{"formula": "a-InGaZnO4 model prepared by cooling at 270 K/ps", "case": "In atom (bonded to 5 O at 2.02 to 2.31 Å), defect-free quenched configuration #7", "xc": "r2SCAN", "remark": "such values missed their lab check, which had only other elements; a learned potential made the glass", "¹¹⁵In quadrupole coupling C_Q (eQV_zz/h) [MHz]": -275, "quadrupolar asymmetry parameter η_Q": 0.41}
{"formula": "amorphous mixed oxide of indium, gallium and zinc in the atomic proportions 5:1:3", "case": "In atom (bonded to 5 O; 3.15 Å from the defect) at interstitial H (charge -1; as H on metal; nearest metals Zn at 1.7 Å, In at 1.7 Å, Zn at 2.5 Å, In at 3.1 Å and In at 3.3 Å)", "xc": "r2SCAN", "remark": "such values missed their lab check, which had only other elements; a learned potential made the glass; usually not the lowest form at this charge", "¹¹⁵In quadrupole coupling C_Q (eQV_zz/h) [MHz]": -209, "quadrupolar asymmetry parameter η_Q": 0.85}
{"formula": "amorphous In-Ga-Zn oxide (In:Ga:Zn = 10:1:1)", "case": "In atom (bonded to 5 O; 3.56 Å from the defect) at interstitial H (charge -1; as H on metal; nearest metals In at 1.8 Å, In at 2.1 Å, Ga at 2.9 Å, In at 3.6 Å and In at 3.7 Å)", "xc": "r2SCAN", "remark": "such values missed their lab check, which had only other elements; a learned potential made the glass; usually not the lowest form at this charge", "¹¹⁵In quadrupole coupling C_Q (eQV_zz/h) [MHz]": 249, "quadrupolar asymmetry parameter η_Q": 0.57}
{"formula": "amorphous mixed oxide of indium, gallium and zinc in the atomic proportions 3:1:1", "case": "In atom (bonded to 6 O; 2.60 Å from the defect) at interstitial H (charge +1; as a hydroxyl; nearest metals In at 2.6 Å, In at 2.6 Å, In at 3.0 Å, Ga at 3.2 Å and In at 3.8 Å)", "xc": "LAK on r2SCAN geometries", "remark": "such values missed their lab check, which had only other elements; a learned potential made the glass", "¹¹⁵In quadrupole coupling C_Q (eQV_zz/h) [MHz]": 261}
{"formula": "amorphous In-Ga-Zn oxide (In:Ga:Zn = 3:1:2)", "case": "In atom (bonded to 5 O; 2.89 Å from the defect) at interstitial H (charge -1; as a hydroxyl; nearest metals Ga at 2.4 Å, In at 2.6 Å, Zn at 2.7 Å, In at 2.7 Å and In at 2.9 Å)", "xc": "HSE06 on r2SCAN geometries", "remark": "such values missed their lab check, which had only other elements; a learned potential made the glass; metals trap two of the electrons, and in HSE06 such forms are almost never as stable as charge +1; includes a lasting rearrangement of the glass", "¹¹⁵In quadrupole coupling C_Q (eQV_zz/h) [MHz]": -218}
{"formula": "amorphous In2O3", "case": "In atom (bonded to 5 O; 2.37 Å from the defect) at an O vacancy holding one H (charge +1; as H on metal; the missing O was bonded to 3 In; nearest metals In at 1.6 Å, In at 2.2 Å, In at 2.4 Å, In at 3.1 Å and In at 3.8 Å)", "xc": "HSE06 on r2SCAN geometries", "remark": "such values missed their lab check, which had only other elements; a learned potential made the glass; includes a lasting rearrangement of the glass", "¹¹⁵In quadrupole coupling C_Q (eQV_zz/h) [MHz]": 152}
{"formula": "a-In-Zn-O (cation ratio In:Zn = 2:1)", "case": "In atom (bonded to 6 O; 3.46 Å from the defect) at interstitial H (charge -1; as a hydroxyl; nearest metals Zn at 2.6 Å, In at 2.7 Å, In at 2.8 Å, Zn at 2.9 Å and In at 3.1 Å)", "xc": "r2SCAN", "remark": "such values missed their lab check, which had only other elements; a learned potential made the glass; it may ionize in a larger cell; metals trap two of the electrons, and in HSE06 such forms are almost never as stable as charge +1", "¹¹⁵In quadrupole coupling C_Q (eQV_zz/h) [MHz]": 232, "quadrupolar asymmetry parameter η_Q": 0.36}
{"formula": "amorphous mixed oxide of indium, gallium and zinc in the atomic proportions 4:2:3", "case": "In atom (bonded to 5 O at 2.01 to 2.33 Å), defect-free quenched configuration #1", "xc": "r2SCAN with semicore states", "remark": "such values missed their lab check, which had only other elements; a learned potential made the glass; the sign means little, as η is near 1", "¹¹⁵In quadrupole coupling C_Q (eQV_zz/h) [MHz]": 294}
{"formula": "a-In-Ga-O (cation ratio In:Ga = 3:1)", "case": "In atom (bonded to 5 O at 2.00 to 2.25 Å), defect-free quenched configuration #2", "xc": "r2SCAN", "remark": "such values missed their lab check, which had only other elements; a learned potential made the glass", "¹¹⁵In quadrupole coupling C_Q (eQV_zz/h) [MHz]": -123, "quadrupolar asymmetry parameter η_Q": 0.81}
{"formula": "a-In-Ga-O (cation ratio In:Ga = 1:1)", "case": "In atom (bonded to 5 O; to 6 O without the defect; 2.54 Å from the defect) at an O vacancy holding one H (charge +1; as H on metal; the missing O was bonded to 3 In and 1 Ga; nearest metals Ga at 1.9 Å, In at 2.2 Å, In at 2.5 Å, In at 2.8 Å and In at 3.2 Å)", "xc": "HSE06 on r2SCAN geometries", "remark": "such values missed their lab check, which had only other elements; a learned potential made the glass", "¹¹⁵In quadrupole coupling C_Q (eQV_zz/h) [MHz]": -145}